{"compound": "Ta3W2Mo3", "space_group": "Pmmm", "method": "DFT-r2SCAN", "single-crystal elastic constant C11 [GPa]": 394, "single-crystal elastic constant C12 [GPa]": 218, "single-crystal elastic constant C13 [GPa]": 172, "single-crystal elastic constant C22 [GPa]": 388, "single-crystal elastic constant C23 [GPa]": 173, "single-crystal elastic constant C33 [GPa]": 435}
{"compound": "CaFe2(PO4)2(OH)", "space_group": "Pbam", "method": "r2SCAN+U", "single-crystal elastic constant C44 [GPa]": 40.8, "single-crystal elastic constant C55 [GPa]": 41.6, "single-crystal elastic constant C66 [GPa]": 55.7}
{"compound": "La2PtAgZn", "space_group": "P2_1/m", "method": "DFT-r2SCAN", "single-crystal elastic constant C46 [GPa]": -0.7}
{"compound": "SrZn(CN2)2", "space_group": "Cmcm", "method": "DFT-r2SCAN", "single-crystal elastic constant C11 [GPa]": 127, "single-crystal elastic constant C12 [GPa]": 78.5, "single-crystal elastic constant C13 [GPa]": 32.2, "single-crystal elastic constant C22 [GPa]": 235, "single-crystal elastic constant C23 [GPa]": 51.5, "single-crystal elastic constant C33 [GPa]": 74.9}